Calculated properties

formula, system, method, remark, net Ru growth per cycle (200 °C) [atoms/nm²]
"two-step (AB) thermal ALD of Ru on single-crystal Ru(0001), A = RuF5, B = CH3OH", "doses: 10 Pa for 2 s then 100 Pa for 10 s, with 5 s purges", a mean-field microkinetic model on rev-vdW-DF2 (worse than guessing on published processes), this model missed its lab check; by-products leave only because the model's crowding weakens their binding; self-limited growth, 0.22